DFT results

DD-PBE0 on HSE06 geometries predicts that Fe on Ga's site in InGaZnO4 in P2/m (Ga and Zn ordered in rows, charge +1, spin 2, about Cs symmetry, nucleus: Zn with 4 O at 1.97 to 2.00 Å, 3.33 Å from the atom with the most spin, mean of 2 alike) has a net spin on the atom (in its Voronoi cell) of 0.007 electrons.